Calculated properties

At the DFT-r2SCAN level, In₂Ga₃ (space group R-3m, rhombohedral) shows a field gradient Vzz (In) of -10.1 ×10²¹ V/m², a field gradient's asymmetry (In) of 0.00, a quadrupole coupling size (In) of 189 MHz and a highest NQR line (In) of 31.5 MHz.
At the DFT-r2SCAN level, ErCo₅P₃ (space group Pnma, orthorhombic) shows a states at the Fermi level of 0.38 per eV per atom.